Y2TeO6 (P21/c, no. 14) / r2SCAN / average on-site force constant of Y: 224 N/m / average on-site force constant of Te: 802 N/m / average on-site force constant of O: 219 N/m
Al2TiCl8 (C2/c, no. 15) / r2SCAN+U+rVV10 / average on-site force constant of Al: 261 N/m / average on-site force constant of Ti: 122 N/m / average on-site force constant of Cl: 101 N/m
BaGa2As2 (P21/c, no. 14) / r2SCAN+rVV10 / average on-site force constant of Ba: 57 N/m / average on-site force constant of Ga: 122 N/m / average on-site force constant of As: 118 N/m
Al4SnS7 (Pc, no. 7) / r2SCAN / average on-site force constant of Al: 208 N/m / average on-site force constant of Sn: 76 N/m / average on-site force constant of S: 154 N/m
SrGaAs (Pnma, no. 62) / r2SCAN+rVV10 / average on-site force constant of Sr: 75 N/m / average on-site force constant of Ga: 86 N/m / average on-site force constant of As: 98 N/m
nitratine (NaNO3) (R-3c) / r2SCAN / average on-site force constant of Na: 52 N/m / average on-site force constant of N: 960 N/m / average on-site force constant of O: 383 N/m
SnP2Se6 (R3, no. 146) / r2SCAN+rVV10 / average on-site force constant of Sn: 135 N/m / average on-site force constant of P: 285 N/m / average on-site force constant of Se: 120 N/m
BiNiSbO6 (P42nm) / r2SCAN+U / average on-site force constant of Bi: 449 N/m / average on-site force constant of Ni: 193 N/m / average on-site force constant of Sb: 518 N/m / average on-site force constant of O: 218 N/m
FeCuSb (P4/nmm, no. 129) / r2SCAN / average on-site force constant of Fe: 115 N/m / average on-site force constant of Cu: 76 N/m / average on-site force constant of Sb: 122 N/m
Rb2LiGaF6 (R-3m, no. 166) / r2SCAN / average on-site force constant of Rb: 51 N/m / average on-site force constant of Li: 40 N/m / average on-site force constant of Ga: 378 N/m / average on-site force constant of F: 106 N/m
alpha-lithium hexafluoroaluminate / r2SCAN / average on-site force constant of Li: 62 N/m / average on-site force constant of Al: 409 N/m / average on-site force constant of F: 141 N/m
vacancy-ordered double perovskite cesium tellurium chloride (Fm-3m, no. 225) / r2SCAN+rVV10 / average on-site force constant of Cs: 25 N/m / average on-site force constant of Te: 218 N/m / average on-site force constant of Cl: 52 N/m
Sr2Mn3O8 (C2/m, no. 12) / r2SCAN+U / average on-site force constant of Sr: 145 N/m / average on-site force constant of Mn: 433 N/m / average on-site force constant of O: 214 N/m
AgGa(SeO4)2 (C2/m, no. 12) / r2SCAN / average on-site force constant of Ag: 43 N/m / average on-site force constant of Ga: 254 N/m / average on-site force constant of Se: 912 N/m / average on-site force constant of O: 268 N/m
L12 LaPd3 / r2SCAN / average on-site force constant of La: 118 N/m / average on-site force constant of Pd: 74 N/m
CdZn3Se4 (P-43m) / r2SCAN / average on-site force constant of Cd: 100 N/m / average on-site force constant of Zn: 92 N/m / average on-site force constant of Se: 132 N/m
Ba2Cu3O4F2 (I4/mmm, no. 139) / r2SCAN / average on-site force constant of Ba: 86 N/m / average on-site force constant of Cu: 245 N/m / average on-site force constant of O: 169 N/m / average on-site force constant of F: 31 N/m
C2HK5N4 (P4/ncc, no. 130) / r2SCAN+rVV10 / average on-site force constant of K: 42 N/m / average on-site force constant of C: 834 N/m / average on-site force constant of N: 444 N/m / average on-site force constant of H: 25 N/m
LaZnSbO (P4/nmm, no. 129) / r2SCAN / average on-site force constant of La: 151 N/m / average on-site force constant of Zn: 63 N/m / average on-site force constant of Sb: 105 N/m / average on-site force constant of O: 114 N/m
Ca5SnTe6 (C2/m) / r2SCAN+rVV10 / average on-site force constant of Ca: 62 N/m / average on-site force constant of Sn: 49 N/m / average on-site force constant of Te: 70 N/m
Rb2S2 (rubidium disulfide) (P-62m, no. 189) / r2SCAN+rVV10 / average on-site force constant of Rb: 35 N/m / average on-site force constant of S: 98 N/m
TaOBr2Cl (C2/m, no. 12) / r2SCAN+rVV10 / average on-site force constant of Ta: 374 N/m / average on-site force constant of O: 225 N/m / average on-site force constant of Br: 93 N/m / average on-site force constant of Cl: 109 N/m
Ba2AlGeP (P21/m, no. 11) / r2SCAN+rVV10 / average on-site force constant of Ba: 62 N/m / average on-site force constant of Al: 125 N/m / average on-site force constant of Ge: 76 N/m / average on-site force constant of P: 113 N/m
CaGa2Se2S2 (Cccm, no. 66) / r2SCAN / average on-site force constant of Ca: 43 N/m / average on-site force constant of Ga: 176 N/m / average on-site force constant of Se: 127 N/m / average on-site force constant of S: 127 N/m